DFT results

SevenNet-l3i5 (machine-learned potential) run on Mg3Y3AgZn2 (P-62m) (remark: doubtful: it relaxed to a cell whose proportions differ from the given one's by over 8%; without LO-TO splitting) finished: highest optical phonon frequency at Γ = 224 1/cm
r²SCAN+D3(BJ) run on PtTeSe4 (#2) (remark: without LO-TO splitting) finished: highest optical phonon frequency at Γ = 225 1/cm
PET-OMat-S (machine-learned potential) run on CaPdCuZn (#160) (remark: without LO-TO splitting) finished: highest optical phonon frequency at Γ = 210 1/cm
SevenNet-0 (machine-learned potential) run on Nb5IrRh4 (#123) (remark: without LO-TO splitting) finished: highest optical phonon frequency at Γ = 182 1/cm
PBEsol run on HfFeNiSi2 (I-4m2) (remark: without LO-TO splitting) finished: highest optical phonon frequency at Γ = 529 1/cm
PBEsol run on Pb3Sn3S2Se4 (#164) (remark: without LO-TO splitting) finished: highest optical phonon frequency at Γ = 225 1/cm
PET-OMat-S (machine-learned potential) run on AgSnCrSe3 (#63) (remark: without LO-TO splitting) finished: highest optical phonon frequency at Γ = 254 1/cm
PBEsol run on CaPd2GaGe (#129) (remark: without LO-TO splitting) finished: highest optical phonon frequency at Γ = 235 1/cm
EAM (force field) run on Fe3Co3Ni (#107) (remark: without LO-TO splitting) finished: highest optical phonon frequency at Γ = 299 1/cm
PBEsol run on WCoPt2 (I4/mmm) (remark: without LO-TO splitting) finished: highest optical phonon frequency at Γ = 209 1/cm
MEAM (force field) run on CrCo2 (#63) (remark: without LO-TO splitting) finished: highest optical phonon frequency at Γ = 241 1/cm
PBEsol run on Co2Pd2Ni (R3m) (remark: without LO-TO splitting) finished: highest optical phonon frequency at Γ = 291 1/cm
PBEsol run on Sc4IrBi2 (#140) (remark: without LO-TO splitting) finished: highest optical phonon frequency at Γ = 271 1/cm
MACE-MPA-0 (machine-learned potential) run on RbTlI2 (#160) (remark: without LO-TO splitting) finished: highest optical phonon frequency at Γ = 73 1/cm
PBEsol run on Y5Cu4Al (#123) (remark: without LO-TO splitting) finished: highest optical phonon frequency at Γ = 246 1/cm
PBEsol run on Hf2Ni2Ga (#127) (remark: without LO-TO splitting) finished: highest optical phonon frequency at Γ = 277 1/cm
rVV10 run on RhTeBr (C2/m) (remark: without LO-TO splitting) finished: highest optical phonon frequency at Γ = 221 1/cm
EAM (force field) run on Pt4PdAu (#123) (remark: without LO-TO splitting) finished: highest optical phonon frequency at Γ = 180 1/cm
PBEsol run on LiMnIrO6 (#149) (remark: doubtful; without LO-TO splitting) finished: highest optical phonon frequency at Γ = 690 1/cm
PET-OMat-S+D3(BJ) (machine-learned potential) run on FeCuO3 (#148) (remark: not the ground state; without LO-TO splitting) finished: highest optical phonon frequency at Γ = 570 1/cm
PBEsol run on CsLiZrF6 (#149) (remark: without LO-TO splitting) finished: highest optical phonon frequency at Γ = 567 1/cm
PBEsol run on LaAuS2 (#51) (remark: without LO-TO splitting) finished: highest optical phonon frequency at Γ = 339 1/cm
PET-OMat-S (machine-learned potential) run on V2Al3 (#213) (remark: without LO-TO splitting) finished: highest optical phonon frequency at Γ = 346 1/cm
PET-OMat-S (machine-learned potential) run on LaYGa2 (#123) (remark: without LO-TO splitting) finished: highest optical phonon frequency at Γ = 150 1/cm